## C6H11NS5 (P1, no. 1)
HSE06+D3(BJ) results
computed direct band gap: 3.220 eV

## CuSiO3 (Pmma, no. 51), -1.6% biaxial strain in the (001) plane
PBE0 results
remark: not the ground state
total magnetic moment per atom: 0.20 μ_B/atom

## W2ZrHfC2N2 (C2/m, no. 12)
r2SCAN+D3(BJ) results
computed bandgap energy: 0.00 eV

## HgPd5 (P4/mmm, no. 123)
r2SCAN results
remark: doubtful
density of electronic states g(E) within roughly 0.2 eV on either side of the Fermi level: 1.208 states/eV per atom

## Sr2Pt3Sb4 (P-4m2)
PET-OMat-S (machine-learned potential) results
formation energy per atom: -0.68 eV per atom

## MgCN2 (R-3m, no. 166)
rev-vdW-DF2 results
average volume per atom: 10.9 Å³ per atom

## TaYO4 (Cmc2_1, no. 36), -3% uniaxial strain along [001]
PBEsol results
remark: doubtful
electron effective mass: 1.74 m_0

## GaCsSe2 (C2/c, no. 15)
SevenNet-l3i5+D3(BJ) (machine-learned potential) results
arithmetic mean of the Voigt and Reuss shear moduli: 6.05 GPa
VRH-averaged elastic modulus E: 15.81 GPa
Poisson's ratio (Hill): 0.305
longitudinal wave velocity of the polycrystalline aggregate: 2.221 km/s
isotropic aggregate V_S: 1.175 km/s
Debye temperature Θ_D from the average sound velocity: 120.5 K

## CH4N2O (P2_12_12, no. 18), at 2 GPa
PET-MAD-S 1.6+D3(BJ) (machine-learned potential) results
average volume per atom: 7.2 Å³ per atom

## V7NbB8 (C2, no. 5)
LAK results
density of electronic states g(E) within roughly 0.4 eV on either side of the Fermi level: 0.332 states/eV per atom

## Lu2YFr3S6 (C2/m, no. 12), at 4 GPa
HSE06 results
computed direct band gap: 3.293 eV
direction-averaged hole mass m_h (harmonic mean): 0.553 m_0

## Sn3CuAgNi7 (Imm2, no. 44)
r2SCAN results
formation energy per atom: -0.03 eV per atom

## Ni3Pd2Fe2 (C2/m, no. 12), +0.8% biaxial strain in the (001) plane
EAM (force field) results
strain energy per atom: 0.785 meV atom⁻¹
average of the two in-plane principal stresses (tension taken as positive): 1.242 GPa

## YGe2TaO8 (I-4m2, no. 119), +1.5% uniaxial strain along [001]
HSE03 results
computed direct band gap: 5.008 eV

## InCuPtSc (F-43m, no. 216)
PBEsol results
formation energy per atom: -0.66 eV per atom

## Sn2HfS2Se4 (P3m1, no. 156)
vdW-DF2 results
direction-averaged hole mass m_h (harmonic mean): 0.725 m_0

## Cd2Zn3Ga3 (R32)
PBEsol results
volumetric mass density: 7.424 g/cc
average distance from each atom to its closest neighbor: 2.675 angstrom
length of lattice vector a: 7.208 angstrom
c-axis length: 9.398 angstrom
mean Cd-site bond distance (CN = 12): 2.912 angstrom

## CuGe2P3 (Imm2)
r2SCAN-L results
density of electronic states g(E) within roughly 0.2 eV on either side of the Fermi level: 0.056 states/eV per atom

## CrFrF6 (R-3m, no. 166), spins alternating (0001) planes
PBEsol results
average volume per atom: 18.0 Å³ per atom

## AgK2Rb3Sb2 (R-3m, no. 166)
PET-OMAD-S (machine-learned potential) results
remark: without LO-TO splitting
highest-frequency Γ mode without LO–TO splitting: 181 cm-1

## Fe2V (I4/mmm, no. 139)
OFR2 results
remark: doubtful
total magnetic moment per atom: 1.08 μ_B/atom

## LuSe2 (Pmmn, no. 59)
HSE06 results
computed bandgap energy: 0.00 eV

## Mn4TaNbO9 (P3c1)
PBEsol results
formation energy per atom: -2.04 eV per atom

## B4P3Bi (Amm2, no. 38)
GFN1-xTB (tight binding) results
lowest optical phonon frequency at Γ (imaginary shown as negative): 94.92 cm-1